amorphous SiO2 with 4.1 OH per nm², carrying the product of O-H* + Mo(cht)(CO)3 → O-Mo(CO)3(cht·H)*, reaction Mo(CO)3(cht·H)* + H2 → Mo(CO)2(cht·H)(H2)* + CO, 1.45 nm² cell, gas at 10 Pa
functional: transition-state theory on optB88-vdW//r²SCAN+rVV10
remark: not checked against measurements; from a constrained structure, not a true saddle; one patch of a glass that a learned potential made; the slab has a lower form; with estimated vibrations
log10(net TOF / s⁻¹) at 150 °C, without competing reactions: -11.7
log10(net TOF / s⁻¹) at 250 °C, without competing reactions: -9.1
log10(net TOF / s⁻¹) at 350 °C, without competing reactions: -7.3
log10(net TOF / s⁻¹) at 450 °C, without competing reactions: -6.0

a-Si3N4 surface bearing 4.3 NH2 groups and 4.3 NH groups per nm², reaction N-H* + Ru(tmm)(CO)3 → N-Ru(CO)3(tmm·H)* (Ru(tmm)(CO)3 = tricarbonyl(trimethylenemethane)ruthenium) at a full inhibitor layer of benzotriazole (bound by benzotriazole + NH2* → C6H4N3* + NH3; 3.4 per nm²), A = 1.16 nm², P = 10 Pa
functional: transition-state theory on ωB97M-V//r²SCAN+rVV10
remark: not checked against measurements; a higher saddle may lie on the way; from a constrained structure, not a true saddle; its edge-sharing tetrahedra may be unusually reactive; one patch of a glass that a learned potential made; the product can fall back, so it assumes a further step that takes 1 s; the slab has a lower form; the true top may be higher; with estimated vibrations
log10(net TOF / s⁻¹) at 150 °C, without competing reactions: -31.9
log10(net TOF / s⁻¹) at 250 °C, without competing reactions: -28.4
log10(net TOF / s⁻¹) at 350 °C, without competing reactions: -26.0

pristine W(110), reaction Hf(NMe2)4 → C8H23HfN4* + H* (by C-H scission; Hf(NMe2)4 = tetrakis(dimethylamido)hafnium) at a full inhibitor layer of iodoethane (bound by EtI → C2H4* + I* + ½ H2; 2.7 per nm²), A = 1.48 nm², P = 10 Pa
functional: transition-state theory on r²SCAN+rVV10
remark: not checked against measurements; assumes that the H is carried off; the inhibitors move aside, over an unknown barrier; with estimated vibrations
log10(net TOF / s⁻¹) at 150 °C, without competing reactions: -11.4
log10(net TOF / s⁻¹) at 250 °C, without competing reactions: -10.5
log10(net TOF / s⁻¹) at 350 °C, without competing reactions: -9.9

bare Cu(111), reaction [CH2O3S]H* + RuO4 → [CH2O3S]ORuO2(OH)* at a full inhibitor layer of methanesulfonic acid (bound by MeSO3H → CH3SO3* + ½ H2; 5.4 per nm²), 1.48 nm² cell, gas at 10 Pa
functional: transition-state theory on optB88-vdW//r²SCAN+rVV10
remark: not checked against measurements; an unconfirmed saddle; the adsorbed precursor is ionized, so this holds only at about one per cell; the reference layer relaxed to a lower form; with estimated vibrations
log10(net TOF / s⁻¹) at 150 °C, without competing reactions: -9.8
log10(net TOF / s⁻¹) at 250 °C, without competing reactions: -7.9
log10(net TOF / s⁻¹) at 350 °C, without competing reactions: -6.6

a-HfO2 with an OH site density of 6.7 sites/nm², reaction MoO2Cl2 → MoO2Cl* + Cl* at a full inhibitor layer of butanethiol (bound by BuSH + OH* → C4H9S* + H2O; 3.3 per nm²), less one molecule per cell,, A = 1.19 nm², P = 10 Pa
functional: transition-state theory on r²SCAN+rVV10
remark: not checked against measurements; from a constrained structure, not a true saddle; in the adsorbed product the ligand only bridges to the surface; one patch of a glass that a learned potential made; the product can fall back, so it assumes a further step that takes 1 s; with estimated vibrations
log10(net TOF / s⁻¹) at 250 °C, without competing reactions: -1.9
log10(net TOF / s⁻¹) at 400 °C, without competing reactions: -4.5
log10(net TOF / s⁻¹) at 550 °C, without competing reactions: -6.2

TiN(100) (clean surface), reaction MoO2Br2 → MoO2Br* + Br* at a full inhibitor layer of acetylacetone (enol) (bound by Hacac → C5H7O2* + ½ H2; 3.4 per nm²), A = 1.78 nm², P = 10 Pa
functional: transition-state theory on optB88-vdW//r²SCAN+rVV10
remark: not checked against measurements; from a constrained structure, not a true saddle; its electronic state is in doubt; the adsorbed precursor is ionized, so this holds only at about one per cell; the product can fall back, so it assumes a further step that takes 1 s; with estimated vibrations
log10(net TOF / s⁻¹) at 250 °C, without competing reactions: -9.4
log10(net TOF / s⁻¹) at 400 °C, without competing reactions: -10.4
log10(net TOF / s⁻¹) at 550 °C, without competing reactions: -11.1

pristine Ru(0001), reaction RuO4 → RuO3* + O* at a full inhibitor layer of 1,3-dimethylimidazol-2-ylidene (bound by IMe → C5H7N2* + ½ H2; 3.8 per nm²), less one molecule per cell,, A = 1.57 nm², P = 10 Pa
functional: transition-state theory on optB88-vdW//r²SCAN+rVV10
remark: not checked against measurements; a structure isn't fully relaxed; from a constrained structure, not a true saddle; its electronic state is in doubt; other bonds change too; with estimated vibrations
log10(net TOF / s⁻¹) at 150 °C, without competing reactions: 4.3
log10(net TOF / s⁻¹) at 250 °C, without competing reactions: 4.3
log10(net TOF / s⁻¹) at 350 °C, without competing reactions: 4.2

amorphous Al2O3 with 7.2 OH per nm², reaction C2H3O2* + H2 → AcOH + H* at a full inhibitor layer of acetic acid (bound by AcOH + OH* → C2H3O2* + H2O; 5.4 per nm²), 1.11 nm² cell, gas at 10 Pa
functional: transition-state theory on ωB97M-V//r²SCAN+rVV10
remark: r2SCAN+rVV10 missed its lab check on layers' densities and losses; one patch of a glass that a learned potential made; the loss may only thin the layer; the reference surface relaxed to a lower form; the slab has a lower form
log10(net TOF / s⁻¹) at 150 °C, without competing reactions: -16.0
log10(net TOF / s⁻¹) at 250 °C, without competing reactions: -12.1
log10(net TOF / s⁻¹) at 350 °C, without competing reactions: -9.8
log10(net TOF / s⁻¹) at 450 °C, without competing reactions: -8.1

pristine Mo(110), reaction MoCp2H2 → MoH(C5H5)2* + H* (MoCp2H2 = bis(cyclopentadienyl)dihydridomolybdenum) at a full inhibitor layer of aniline (bound by aniline → C6H6N* + ½ H2; 2.6 per nm²), less one molecule per cell,, A = 1.54 nm², P = 10 Pa
functional: transition-state theory on rev-vdW-DF2//r²SCAN+rVV10
remark: not checked against measurements; assumes that the H is carried off; with estimated vibrations
log10(net TOF / s⁻¹) at 150 °C, without competing reactions: 4.2
log10(net TOF / s⁻¹) at 250 °C, without competing reactions: 4.2
log10(net TOF / s⁻¹) at 350 °C, without competing reactions: 4.1